Ga₂AlAs₃ in P1, neutral arsenic-on-aluminum antisite (site 2 of 2), 24-atom cell, from the pure elements by AM05 (remark: doubtful: it includes the strain energy of another functional's geometry) -> E_f 1.89 eV